Calculated properties

formula & symmetry & method & theoretical band gap [eV] \\
\hline
Pd5CdSb & P4/mmm & LDA & 0.00 \\